Calculated properties

Q: What does r2SCAN0 give for lithium aluminium oxide in P6_3mc?
A: The calculated energy gap is 10.05 eV.

Task: estimate the DD-r2SCANH with spin-orbit coupling result for Ag1 Ga1 P4 Si2 in I-4.
Answer: calculated energy gap 1.85 eV

Q: What does HSE give for Cs2 Li4 Te3 in I4/mmm?
A: The calculated energy gap is 3.08 eV.

Task: estimate the HSEsol result for Ba2 O6 Sr1 W1 in R-3.
Answer: calculated energy gap 4.48 eV

Q: What does HSE give for Au1 Cl1 Cs1 I2 in I4/mmm?
A: The calculated energy gap is 1.00 eV.

Task: estimate the HSE result for W3MoS4I4 in R3m.
Answer: calculated energy gap 1.83 eV

Task: estimate the HSE result for tin hexathiohypodiphosphate in C2/m.
Answer: calculated energy gap 3.04 eV

Q: What does HSE give for I1 Ir1 Te1 in P4_2/mmc?
A: The calculated energy gap is 0.00 eV.

Task: estimate the GGA-PBE result for Ca3 O1 Pt1 in Pm-3m.
Answer: calculated energy gap 0.00 eV

Q: What does r²SCAN give for Gd2 Pt1 in Pnma?
A: The calculated energy gap is 0.00 eV.

Q: What does r²SCAN give for Br7 Nb3 Se1 in P3m1?
A: The calculated energy gap is 0.90 eV.

Q: What does HSE give for strontium iodate in P-3?
A: The calculated energy gap is 5.24 eV.

Task: estimate the r²SCAN result for CsPt3Bi in Cmcm.
Answer: calculated energy gap 0.00 eV

Task: estimate the r²SCAN result for HfO2 in Pca21.
Answer: calculated energy gap 4.90 eV
In experiments on HfO2 (phase not stated), the band gap is 6.0 eV.

Task: estimate the r2SCAN+rVV10 result for Li1 Rb1 Se4 Y2 in R-3m.
Answer: calculated energy gap 2.17 eV

Task: estimate the r2SCAN+U result for Fe1 O5 Sr1 V1 in C2/c.
Answer: calculated energy gap 2.20 eV

Task: estimate the HSE result for H4 Mg2 Os1 in Cmcm.
Answer: calculated energy gap 2.29 eV

Task: estimate the r²SCAN result for Co1 Ge1 Nb1 in P6_3mc (no spin).
Answer: calculated energy gap 0.00 eV

Task: estimate the r²SCAN result for TaNi6Al in P63/mmc.
Answer: calculated energy gap 0.00 eV

Task: estimate the HSE result for Ba2 O6 Pd1 U1 in I4/m.
Answer: calculated energy gap 2.74 eV

Q: What does r²SCAN give for As2 Au1 Fe1 Li2 in P-4m2?
A: The calculated energy gap is 0.00 eV.

Q: What does GGA-PBE give for scandium monotelluride in Cmcm?
A: The calculated energy gap is 0.00 eV.

Task: estimate the r²SCAN result for Cu2O(AsO4) in C2/m.
Answer: calculated energy gap 0.35 eV

Task: estimate the evGW0 result for LBO in C2.
Answer: calculated energy gap 10.86 eV
Experiment gives LiB3O5 (Pna21) a band gap of 7.75 eV (298 K, direct).